Q: What does HSE06-D3(BJ)//r²SCAN+rVV10 with a CCSD(T) cluster correction give for the etch step (*O)SiF3 + COF2(g) → *OCOF + SiF4(g) (COF2 breaking the last Si-O back bond; once the site has reacted with 2 HF) on amorphous SiO2 with 4.1 OH per nm² (at the Si that starts bonded to F at 1.56, F at 1.57, F at 1.57 and O at 1.60 Å, whose 1.60 Å bond breaks, 1.45 nm² cell) (remark: not checked against measurements; one patch of a glass that a learned potential made; one site of one small amorphous model; the surface is metastable, as it has a lower form)?
A: The ΔE_ads prior to reaction (< 0 when bound) is -0.40 eV, the overall reaction energy (isolated reactants to isolated products) is -0.18 eV and the final-state energy relative to the separated reactants (products still adsorbed) is -0.46 eV.

Task: estimate the rev-vdW-DF2//r²SCAN+rVV10 result for the etch step (*Si)3SiCl + H2O(g) → (*Si)2SiCl(OH) + *SiH (H2O breaking the Si-Si back bond) on Si(111), with one H on each top Si atom (1.15 nm² cell) (remark: not checked against measurements).
Answer: ΔE_ads prior to reaction (< 0 when bound) -0.15 eV and reaction energy from separated reactants to product 0.12 eV

Q: What does ωB97M-V//r²SCAN+rVV10 give for the etch step (*Ge)2(*GeH)SiH + HF(g) → (*Ge)2SiHF + *GeH2 (HF breaking the Si-Ge dimer bond) on Si0.5Ge0.5(100)-(2×1), with one H on each dimer atom (at a site where one Si atom starts bonded to H at 1.49, Ge at 2.38, Ge at 2.39, Ge at 2.44 Å, 1.22 nm² cell) (remark: not checked against measurements; one random arrangement of the alloy)?
A: The ΔE_ads before reaction (negative if bound) is -0.21 eV and the reaction energy from the separated reactants to the product is -1.19 eV.

Q: What does HSE06-D3(BJ)//r²SCAN+rVV10 give for the reaction N-H* + MoCl5 → N-MoCl4* + HCl (first ligand exchange) on β-Si3N4(0001) with 6.0 NH2 and 6.0 NH per nm² (1.50 nm² cell) (remark: not checked against measurements)?
A: The adsorption energy of the reactant before it reacts (negative values mean binding) is -1.53 eV and the reaction energy excluding product desorption (separated reactants to adsorbed products) is -1.39 eV.

Q: What does HSE06-D3(BJ)//r²SCAN+rVV10 give for the ligand transfer F* + SiHCl(CH3)2 → Cl* + SiHF(CH3)2, which hands Cl to a top Al atom (originally bonded to 2 O and 2 F) on fluorine-passivated α-Al2O3(0001) with 10.2 fluorine atoms per nm² (lateral cell area of 1.37 nm²) (remark: not checked against measurements; the starting site has a lower form)?
A: The ΔE_ads before reaction (negative if bound) is -0.77 eV, the overall reaction energy, separated reactants to separated products is -0.22 eV, the E(adsorbed products) − E(separated reactants) is -0.88 eV and the reaction energy of the product desorption step is 0.66 eV.

Q: What does ωB97M-V//r²SCAN+rVV10 give for the ligand transfer Cl* + HCOOH → HCOO* + HCl, which hands HCOO to a top Hf atom (originally bonded to 4 O and 3 Cl) on chlorinated monoclinic HfO2(-111), with 9.2 Cl per nm² (1.31 nm² cell) (remark: not checked against measurements; includes the strain of a crowded layer)?
A: The ΔE_ads before reaction (negative if bound) is -0.50 eV.

Q: What does r²SCAN+rVV10 give for the etch step CH3F(g) → CH3 (on 2 Cu) + F (on 2 Cu) (CH3F breaking its C-F bond) on clean Cu(100) (lateral cell area of 1.01 nm²) (remark: not checked against measurements)?
A: The ΔE_ads before reaction (negative if bound) is -0.31 eV and the reaction energy from the separated reactants to the product is -1.14 eV.

Task: estimate the HSE06-D3(BJ)//r²SCAN+rVV10 result for the ligand transfer O* + MoF6 → O-MoF5* + F*, which hands F to a top Mo atom (originally bonded to 6 O) on bare α-MoO3(010) (1.29 nm² cell) (remark: not checked against measurements; the slab may be too thin).
Answer: ΔE_ads before reaction (negative if bound) -0.37 eV and reaction energy from the separated reactants to the product 0.47 eV

Q: What does RPBE//r²SCAN+rVV10 give for the reaction O-H* + SiMe3(NMe2) → O-SiMe3* + HNMe2 (first ligand exchange) on TiN(111), with a full layer of O in the places of the next N, and H on one O in three (0.93 nm² slab cell) (remark: not checked against measurements)?
A: The adsorption energy of the reactant before it reacts (negative values mean binding) is 0.05 eV, the reaction energy ΔE, separated reactants → separated products is 0.00 eV, the best-site reaction energy including product desorption, from separated reactants to separated products (best of the sites found) is -0.20 eV, the reaction energy excluding product desorption (separated reactants to adsorbed products) is 0.19 eV and the E_des (product) is -0.19 eV.